compound  symmetry  theory  ΔEf [eV atom⁻¹]
La2MgZnS5  Cmc21  r²SCAN  -1.97
MgNiPt2  Cmmm  r²SCAN  -0.50
K3Ba2RuO6  C2/m  r²SCAN  -1.91
C8H8BrClO  P21/c  r²SCAN+rVV10  -0.15
AuGaTe2  P1  r²SCAN+rVV10  -0.19
Na5LaMo4O16  I41/a  r²SCAN  -2.42
L21 Cu2ZnAl  -  r²SCAN  -0.18
AgRuSbO6  C2/c  r²SCAN  -0.99
NaMn2Mo2O10H3  C2/m  r²SCAN+U  -1.85
Y3ScIn4  P4/mmm  r²SCAN  -0.58
La2Ni3CuGa4  P-4m2  r²SCAN  -0.54
Mg4Zr3  I4/mmm  r²SCAN  -0.01
La7CoBr12  R-3  r²SCAN+rVV10  -1.87
Zn2FeRh3O8  R-3m  r²SCAN+U  -1.36
HfTiAuIn  P4mm  r²SCAN  -0.35
Fe2ScI8  C2/m  r²SCAN+U+rVV10  -0.67